Al2Cu in P-3m1, (0001) slab, 6.2 Å film by DFT-LDA (remark: doubtful) -> DOS within ~0.2 eV of EF 0.401 states/eV per atom
ZrGe in P63/mmc by DFT (PBE) -> DOS within ~0.2 eV of EF 0.364 states/eV per atom, mean Fermi velocity ⟨vF⟩ 3.937 10⁵ m/s
Li2ZnGe in F-43m, (110) slab, 6.5 Å film by DFT (PBE) -> DOS within ~0.2 eV of EF 0.348 states/eV per atom
S in Pm-3m, (11-20) slab, 16.0 Å film by PBEsol+D3(BJ) -> DOS within ~0.2 eV of EF 0.473 states/eV per atom
TiPd2Zn in P4/mmm, (110) slab, 6.8 Å film by DFT (PBEsol) -> DOS within ~0.2 eV of EF 0.828 states/eV per atom
PbSiGe2 in P3m1 by DFT (PBEsol) -> DOS within ~0.2 eV of EF 0.144 states/eV per atom, mean Fermi velocity ⟨vF⟩ 4.098 10⁵ m/s
IrCu in P-6m2, (11-20) surface, 8.0 Å film by DFT (PBE) -> DOS within ~0.2 eV of EF 1.055 states/eV per atom
SnNbVS6 in Cm by r2SCAN meta-GGA -> DOS within ~0.2 eV of EF 0.279 states/eV per atom, spin polarisation near the Fermi level 31.50 %, maximum local spin moment 1.248 Bohr magnetons
B33 HfNi, (010) slab, 19.4 Å film by DFT (PBEsol) -> DOS within ~0.2 eV of EF 0.734 states/eV per atom
HfTi2 in C2/m by DFT-LDA -> DOS within ~0.2 eV of EF 1.146 states/eV per atom
body-centered cubic Nb, (111) slab, 5.6 Å film by DFT (PBEsol) -> DOS within ~0.2 eV of EF 0.828 states/eV per atom
HfTi2V2N5 in Immm, (001) slab, 15.0 Å film by DFT (PBEsol) -> DOS within ~0.2 eV of EF 0.616 states/eV per atom
Janus PtSSe by DFT-LDA (remark: doubtful) -> DOS within ~0.2 eV of EF 0.154 states/eV per atom
FeAl in Pm-3m, (110) slab, 6.1 Å film by PBE+rVV10L -> DOS within ~0.2 eV of EF 1.274 states/eV per atom, spin polarisation near the Fermi level -70.07 %, maximum local spin moment 1.977 Bohr magnetons
C40 NbSi2 in P6_422, (0001) slab, 11.0 Å film by r2SCAN meta-GGA -> DOS within ~0.2 eV of EF 0.698 states/eV per atom
ThCd3, (0001) slab, about 10 Å thick by r2SCAN+SOC -> DOS within ~0.2 eV of EF 0.609 states/eV per atom
Hf3S2Se2Te2 in C2/m, two-dimensional structure, 1 layer by PBE+D3(BJ) (remark: doubtful) -> DOS within ~0.2 eV of EF 0.146 states/eV per atom
bcc K, (111) slab, 7.5 Å film by DFT (PBEsol) (remark: doubtful) -> DOS within ~0.2 eV of EF 0.754 states/eV per atom
SrNi2Ge2 in I4/mmm by DFT (PBE) -> DOS within ~0.2 eV of EF 0.634 states/eV per atom
MnCoNi2 in Pmmm, (110) surface, 8.1 Å film by DFT (PBEsol) (remark: not the ground state; doubtful) -> DOS within ~0.2 eV of EF 1.132 states/eV per atom, spin polarisation near the Fermi level -35.52 %, maximum local spin moment 3.420 Bohr magnetons
CrO2, (100) film, about 9 Å thick, with S for the outermost O by DFT (PBEsol) -> DOS within ~0.2 eV of EF 0.361 states/eV per atom, spin polarisation near the Fermi level 95.70 %, maximum local spin moment 1.878 Bohr magnetons
LiAg, (110) slab, about 13 Å thick, with Hf for the outermost Li by DFT (PBE) -> DOS within ~0.2 eV of EF 0.544 states/eV per atom
TiMoPt2Ni2 in Cm by DFT (PBEsol) -> DOS within ~0.2 eV of EF 0.679 states/eV per atom
gamma-CuTi-type TiAg, (110) slab, 8.1 Å film by DFT (PBEsol) -> DOS within ~0.2 eV of EF 1.147 states/eV per atom
TiSnS2Se2 in Pm by PBE+D3(BJ) -> DOS within ~0.2 eV of EF 0.236 states/eV per atom
RhAl3 in P-6m2, (11-20) slab, 8.7 Å film by DFT (PBE) -> DOS within ~0.2 eV of EF 0.556 states/eV per atom
WMo2 in Fmmm by DFT (PBEsol) -> DOS within ~0.2 eV of EF 0.569 states/eV per atom
Ti3O2 in R-3c, (10-11) slab, 4.2 Å film by DFT (PBE) -> DOS within ~0.2 eV of EF 0.739 states/eV per atom
NbMoSe4 in Pmma, two-dimensional structure, 2 layers by PBE+D3(BJ) -> DOS within ~0.2 eV of EF 0.662 states/eV per atom
PtCu2 in P-3m1 by DFT-LDA -> DOS within ~0.2 eV of EF 0.374 states/eV per atom, mean Fermi velocity ⟨vF⟩ 8.006 10⁵ m/s
PdAu in P4/nmm by revPBE (remark: doubtful) -> DOS within ~0.2 eV of EF 0.814 states/eV per atom
AuSn2Sb2 in C2/c by r2SCAN meta-GGA -> DOS within ~0.2 eV of EF 0.384 states/eV per atom